Computed values

1. GeSiN2O (Cc), +1.5% biaxial strain in the (100) plane, other dimensions held: PET-OMAD-S (machine-learned potential) strain energy Es 5.034 meV atom⁻¹, average in-plane stress (tensile positive) 3.959 GPa
2. zinc blende AlP: GW (G0W0 from PBE) calculated minimum direct band gap 3.948 eV [observed: smallest direct gap = 3.62 eV (zincblende, 298 K)]
3. TiNiSi4 (P4/mmm), on the lattice of CoNiSi4: DFT-PBEsol DOS near EF (about ±0.2 eV) 0.371 states/eV per atom, orientationally averaged unscreened plasma frequency 4.716 eV, in-plane Drude plasma frequency 4.032 eV, c-axis Drude plasma frequency 5.848 eV, ρ × λ (directional average) 13.55 10⁻¹⁶ Ω m², (ρλ)_ab 18.53 10⁻¹⁶ Ω m²
4. intermetallic Ru2Co2Cu3Al7 (P4mm), at 6 GPa: DFT-PBE cell length a 2.934 Å, c lattice constant 20.32 Å, density ρ 6.640 g/cm^3, ⟨dNN⟩ 2.510 Å, minimum first-shell distance around Al 2.439 Å, maximum distance from Al to its first-shell neighbors 2.998 Å
5. Zn2SbBr (P3m1): vdW-DF-cx DOS near EF (about ±0.2 eV) 0.159 states/eV per atom, Fermi-surface average of vF 3.590 10⁵ m/s
6. tantalum arsenide TaAs (I41md): MS2 formation enthalpy -0.61 eV/atom
7. GeSi4C5 (R3m): WC electron effective mass m* 0.30 mₑ
8. titanium tin selenide TiSnSe4, isolated sheet, -1.5% biaxial strain in its plane: DFT-PBE E_vac − EF 5.52 eV
9. FeNi7 (Fm-3m): MACE-MPA-0 (machine-learned potential) (remark: without LO-TO splitting) top zone-centre optical mode 284 1/cm
10. Zr5C2N3 (R-3m): DFT-PBE density ρ 6.928 g/cm^3, ⟨dNN⟩ 2.308 Å, cell length a 3.284 Å, c lattice constant 40.19 Å, mean distance between the zirconium site and the 6 closest atoms 2.322 Å
11. Mg2PCl (P3m1): SCAN calculated energy band gap 2.35 eV
12. Al4PAs2Sb (I-42m): GFN1-xTB (tight binding) lowest q = 0 optical phonon frequency ν_opt (minus sign if imaginary) 43.52 1/cm
13. ilmenite-type MnGeO3, at 20 GPa: DFT-r2SCAN volumetric change -8.476 %
14. tantalum vanadium oxide Ta3VO8 (P2/m), -2% biaxial strain in the (001) plane: DFT-PBE volume 11.5 Å3/atom
15. Nb4CN3 (P-3m1), -2.4% biaxial strain in the (11-20) plane: DFT-PBE DOS near EF (about ±0.2 eV) 0.300 states/eV per atom, strain energy Es 26.43 meV atom⁻¹, average in-plane stress (tensile positive) -16.53 GPa
16. In8Se5S3 (P3m1): MACE-MPA-0+D3(BJ) (machine-learned potential) elastic stiffness constant C44 9.29 GPa
17. magnesium cadmium zinc sulfide MgCd2ZnS4 (P3m1): PET-OMAD-S (machine-learned potential) bulk modulus 61 GPa
18. intermetallic Ag2CuIn (P3m1), at 4 GPa: DFT-r2SCAN volume 17.0 Å3/atom
19. ScLuSi2O7 (C2/c): DFT-PBEsol orientationally averaged effective hole mass (harmonic average) 2.912 mₑ
20. cubic HfO2 (Fm-3m): revPBE ΔE relative to Pbca 91.64 meV atom⁻¹
21. Hf4SeS3Te4, isolated sheet, +2% biaxial strain in its plane: DFT-r2SCAN (remark: doubtful) E_vac − E_CBM 4.64 eV
22. indium gallium telluride InGa3Te4 (P3m1), -2% uniaxial strain along [1-100]: HSE06@PBE calculated energy band gap 0.55 eV
23. hafnium tantalum niobium nitride HfTaNbN3 (P3m1): DFT-PBE DOS near EF (about ±0.2 eV) 0.411 states/eV per atom
24. intermetallic AuPdZn2 (Fm-3m): DFT-PBEsol calculated energy band gap 0.00 eV
25. intermetallic RuCuAl (F-43m): DFT-PBEsol lowest q = 0 optical phonon frequency ν_opt (minus sign if imaginary) 222.4 1/cm
26. SnGeO2 (P4/nmm), +1.5% biaxial strain in the (001) plane, other dimensions held: rVV10 lowest q = 0 optical phonon frequency ν_opt (minus sign if imaginary) -109.5 1/cm
27. intermetallic Ag2PdSn (Pm): DFT-PBE minimum first-shell distance around Ag 2.878 Å, maximum distance from Ag to its first-shell neighbors 3.132 Å
28. MnI2 (C2/m), +3.6% uniaxial strain along [010]: DFT (LDA) volume 31.4 Å3/atom
29. scandium ruthenium iron oxide Sc2RuFeO6 (R3): LDA+U (remark: doubtful) net magnetization 0.40 Bohr magnetons per atom
30. AlGaAsSb (P3m1), +2% biaxial strain in the (0001) plane, other dimensions held: optB88-vdW strain energy Es 8.864 meV atom⁻¹, average in-plane stress (tensile positive) 2.479 GPa
31. intermetallic HfTi3 (Imm2), +2.4% uniaxial strain along [100]: vdW-DF2 DOS near EF (about ±0.2 eV) 1.214 states/eV per atom, Fermi-surface average of vF 2.436 10⁵ m/s, strain energy Es 3.514 meV atom⁻¹, σ_uniaxial (tensile > 0) 2.022 GPa
32. Ga6SeS5 (Cm), +3% biaxial strain in the (100) plane: PBE+D3(BJ) maximum distance from Ga to its first-shell neighbors 2.474 Å, strain along the (100) plane normal -2.253 %